First-principles data

Formula; System; Theory; Remark; Log10 of the uptake rate on TiN(100) over that on Si3N4 (150 °C); Log10 of the uptake rate on TiN(100) over that on Si3N4 (250 °C)
bare TiN(100) compared with a-Si3N4 terminated by 4.3 NH2 and 4.3 NH groups per nm²; "initial uptake of RuO4 after the inhibitor 1,3-dimethylimidazol-2-ylidene (100 Pa; a full layer wherever it stays), precursor pressure at the surface 10 Pa"; transition-state theory on rev-vdW-DF2//r2SCAN+rVV10 (no better than guessing on published processes); "this method missed its lab check on sticking probabilities; first steps on ideal surfaces, not a film's selectivity; one patch of a glass that a learned potential made; the slab has a lower form; this approach missed its lab check on selectivity; uptake on TiN(100) is rough"; 9.5; 9.0